First-principles data

crystal & symmetry & system & functional & remark & ΔE_sub [eV] \\
\hline
Pt2Al3 & P-3m1 & Na substituting for Al (6-fold site), 1 in 18 & r2SCAN-L & doubtful: it includes the strain energy of another functional's geometry & 1.72 \\
HfTi3VN5 & R3m & Fe substituting for V, 1 in 4 & optB88-vdW & doubtful: it includes the strain energy of another functional's geometry & 2.28 \\
Mo₃GaSe₃ & P6₃/m & Al(Ga) defect, 1 out of 4 & vdW-DF3-opt2 & doubtful: it includes the strain energy of another functional's geometry & 0.60 \\
rock-salt InN & Fm-3m & Fe substituting for In, 1 in 16 & r²SCAN & - & 0.87 \\
Ta₄Nb₄AsP₇ & Cm & Zr(Ta) defect (site 2 of 4), 1 out of 8 & WC & doubtful: it includes the strain energy of another functional's geometry & -0.42 \\
Fe₂Si (diiron silicide) & P-62m & Co(Fe) defect (13-fold site), 1 out of 18 & GGA-PBEsol & doubtful: it relaxed to a cell whose proportions differ from the given one's by over 8% & -0.03 \\
LuScO3 & P63/mmc & La substituting for Sc, 1 in 6 & GGA-PBEsol & doubtful: two programs disagree under PBEsol & 1.69 \\
HfTi4C5 & R-3m & W substituting for Hf, 1 in 4 & vdW-DF3-opt1 & doubtful: it includes the strain energy of another functional's geometry & 1.15 \\
La₂Pd₄AuSb₃ & C222 & Cd(Sb) defect (4-fold site), 1 out of 9 & GGA-PBEsol & - & 0.98 \\
akimotoite (magnesium metasilicate) & - & Rh(Mg) defect, 1 out of 14 & GGA-PBEsol & - & 6.71 \\
Mg₄Au₅Cu & P4/mmm & Li(Mg) defect (8-fold site), 1 out of 16 & r2SCAN+SOC & doubtful: it includes the strain energy of another functional's geometry & 0.14 \\
Ti₆NbBi & Amm2 & Pb(Bi) defect, 1 out of 4 & r2SCAN+SOC & doubtful: it includes the strain energy of another functional's geometry & 0.00 \\
MgHg₃Se₂Te₂ & Pmm2 & Ga(Hg) defect (next to 2 Se and 2 Te), 1 out of 12 & BEEF-vdW & doubtful: it includes the strain energy of another functional's geometry & -0.58 \\
LaCoGe₃ & I4mm & Sn(Ge) defect (5-fold site), 1 out of 15 & SG4 & doubtful: it includes the strain energy of another functional's geometry & 0.57 \\
Ca2LaNbO6 & Pc & P substituting for O (site 6 of 6), 1 in 24 & SevenNet-l3i5 (machine-learned potential) & - & 5.83 \\
BiBr & P-1 & Sn substituting for Bi (site 3 of 4), 1 in 16 & r²SCAN & doubtful: it includes the strain energy of another functional's geometry & 0.90 \\
HgP₂ & P4₃2₁2 & Sb(P) defect (next to 2 P), 1 out of 32 & r2SCAN+SOC & doubtful: it includes the strain energy of another functional's geometry & 0.64 \\
Ta₃RuSe₈ & Cm & Bi(Se) defect (site 3 of 4), 1 out of 16 & MS-PBEl & doubtful: it includes the strain energy of another functional's geometry & 1.90 \\
GeSb₄STe₆ & P-3m1 & Bi(Sb) defect (next to 6 Te), 1 out of 12 & PET-OMat-S (machine-learned potential) & doubtful: it includes the strain energy of another functional's geometry & -0.22 \\
6R-tantalum disulphide & - & I(S) defect (site 4 of 4), 1 out of 16 & HSE06+D3(BJ) & doubtful: this method may have relaxed the cell to another structure than the given one & 1.00 \\
Sc₄GeAsTe₂ & P2/m & Sb(As) defect, 1 out of 4 & PET-MAD-S 1.6 (machine-learned potential) & - & 1.07 \\
Co₂HfSi₂ & I4/mmm & As(Co) defect, 1 out of 10 & PET-OMat-S (machine-learned potential) & - & 3.19 \\
Rh₂ZnSn₄ & R-3m & Cu(Zn) defect, 1 out of 4 & r²SCAN & - & 0.27 \\
Sr₂SnO₄ (distrontium stannate) & P4₂/ncm & Ti(Sn) defect, 1 out of 4 & HSE & - & -4.91 \\